SevenNet-0 (machine-learned potential) predicts that YAgPb in P6₃/mmc, No. 194 (remark: doubtful: it relaxed to a cell whose proportions differ from the given one's by over 8%) has an elastic stiffness c44 of 20.97 GPa, a Poisson's ratio νH in the Hill approximation of 0.368, a speed of sound (longitudinal, polycrystalline) of 3.188 km s⁻¹, a transverse acoustic velocity vT in polycrystalline form of 1.457 km s⁻¹ and a Debye temperature from elastic constants of 168.3 K.
MACE-MPA-0 (machine-learned potential) gives PtCo₄Ni in P3m1, No. 156 an elastic stiffness c44 of 72.88 GPa, a Poisson's ratio νH in the Hill approximation of 0.303, a speed of sound (longitudinal, polycrystalline) of 5.428 km s⁻¹, a transverse acoustic velocity vT in polycrystalline form of 2.885 km s⁻¹ and a Debye temperature from elastic constants of 418.6 K.
MACE-MPA-0 (machine-learned potential) predicts that Ag₃AlS₄ in I4̄2m, No. 121 has an elastic stiffness c44 of 14.44 GPa and a Poisson's ratio νH in the Hill approximation of 0.433.
PET-OMat-S (machine-learned potential) gives Nb5Mn in P4/mmm an elastic stiffness c44 of 19.25 GPa, a Poisson's ratio νH in the Hill approximation of 0.419, a speed of sound (longitudinal, polycrystalline) of 5.190 km s⁻¹, a transverse acoustic velocity vT in polycrystalline form of 1.936 km s⁻¹ and a Debye temperature from elastic constants of 254.1 K.
MACE-MPA-0 (machine-learned potential) gives YSc₂InC in P4/mmm, No. 123 an elastic stiffness c44 of 57.51 GPa, a Poisson's ratio νH in the Hill approximation of 0.206, a speed of sound (longitudinal, polycrystalline) of 5.899 km s⁻¹, a transverse acoustic velocity vT in polycrystalline form of 3.590 km s⁻¹ and a Debye temperature from elastic constants of 432.2 K.
PET-OMat-S (machine-learned potential) predicts that NbCr3Al2C2 in P3m1 has an elastic stiffness c44 of 118.7 GPa, a Poisson's ratio νH in the Hill approximation of 0.227, a speed of sound (longitudinal, polycrystalline) of 7.291 km s⁻¹, a transverse acoustic velocity vT in polycrystalline form of 4.335 km s⁻¹ and a Debye temperature from elastic constants of 621.6 K.
PET-OMat-S (machine-learned potential) gives ordered Pb₂CdSe₂.₅Te₀.₅ in P3̄m1, No. 164 an elastic stiffness c44 of 24.64 GPa, a Poisson's ratio νH in the Hill approximation of 0.318, a speed of sound (longitudinal, polycrystalline) of 3.106 km s⁻¹, a transverse acoustic velocity vT in polycrystalline form of 1.603 km s⁻¹ and a Debye temperature from elastic constants of 174.5 K.
SevenNet-l3i5 (machine-learned potential) gives Li7Au2 in P-31m an elastic stiffness c44 of 10.97 GPa, a Poisson's ratio νH in the Hill approximation of 0.369, a speed of sound (longitudinal, polycrystalline) of 2.841 km s⁻¹, a transverse acoustic velocity vT in polycrystalline form of 1.295 km s⁻¹ and a Debye temperature from elastic constants of 166.0 K.